Simulation summary

Formula & Symmetry & Theory & Electron v_avg from x = 0 to 50 nm under an applied field of 100 kV/cm [10⁷ cm/s] & Electron drift velocity at 100 kV/cm [10⁷ cm/s] \\
\hline
Cu2AlBS4 & No. 82 & ensemble Monte Carlo (on r2SCAN's valleys corrected by HSE06) & 1.43 & 1.29 \\